[r2SCAN meta-GGA] Sn2Ge5C in Pm: electronic density of states near the Fermi level (within about 0.4 eV) = 0.140 states/eV per atom
[HSE06 hybrid DFT] HfNAt, point defect O_N in a sheet, 1 in 8: calculated largest eigenvalue gap in the neighborhood of the Fermi level = 1.747 eV, calculated highest occupied to lowest unoccupied eigenvalue gap = 0.000 eV
[rev-vdW-DF2] hafnium zirconium tantalum sulfide (HfZrTaS6) in Cm, ultrathin sheet, 1 layer: cleavage energy E_cl = 0.36 J/m²
[DFT (PBEsol)] monoclinic TiBa2O4, point defect Rb_Ba (6-fold site), 1 in 8: calculated largest eigenvalue gap in the neighborhood of the Fermi level = 4.014 eV, calculated highest occupied to lowest unoccupied eigenvalue gap = 0.172 eV
[optB86b-vdW] tin telluride (SnTe2) in P6_3mc: electronic density of states near the Fermi level (within about 0.4 eV) = 0.541 states/eV per atom
[vdW-DF3-opt2] ZrTiFe2 in P4/mmm (remark: doubtful): electronic density of states near the Fermi level (within about 0.4 eV) = 0.637 states/eV per atom
[PET-OMat-S (machine-learned potential)] AgIn4SbSe8 in R3m, neutral Sb-on-In antisite (4-fold site), 28-atom cell, from the pure elements: defect formation enthalpy ΔH_f = 1.02 eV
[r2SCAN+SOC] YSc2Cu in Cmcm, neutral Sc-on-Y antisite, 32-atom cell, from the pure elements (remark: doubtful: it includes the strain energy of another functional's geometry): defect formation enthalpy ΔH_f = 0.20 eV
[DFT (PBEsol)] (10-10) intermetallic YSc3Ni4 surface in R-3m, 5.1 Å film: electronic density of states near the Fermi level (within about 0.2 eV) = 0.817 states/eV per atom
[MACE-MPA-0 (machine-learned potential)] VZr2CN2 in P3m1, point defect Fe_V, 1 in 4: substitutional energy = 1.86 eV
[r2SCAN meta-GGA] indium tin antimonide (InSnSb) in P6_3mc: atomic volume = 29.9 Å3/atom
[MACE-MPA-0 (machine-learned potential)] potassium tantalum oxide (KTaO3) in R-3, (11-20) face, 10.9 Å film: surface energy σ = 0.42 J/m²